Compound; Method; d_TS(O-Si), breaking bond [angstrom]; Magnitude of the imaginary frequency at the transition state in the rigid-slab approximation [1/cm]; net charge on the adsorbate at the saddle point (Bader partitioning) [e]; ZPVE correction to the forward barrier height [eV]
surface reaction SiI₃OH* → SiI₃* + OH* on tetragonal MoSi₂(110) (Mo/Si termination); rev-vdW-DF2; 3.42; 39; -0.94; -0.04